First-principles data

[r²SCAN+D3(BJ)] rhombohedral zirconium tantalum telluride Zr3TaTe8 (R-3m, #166): volume = 30.6 Å³/atom